Computed values

Mg$_{2}$Y$_{3}$Au$_{3}$Zn (space group No. 8), Vac$_{\mathrm{Au}}^{0}$ center (next to 2 Mg, 6 Y and 1 Zn), periodic cell with 27 atoms by GGA-PBEsol (remark: doubtful: it relaxed to a cell whose proportions differ from the given one's by over 8%) → average DOS within approximately ±0.4 eV of the Fermi level 0.718 states/eV per atom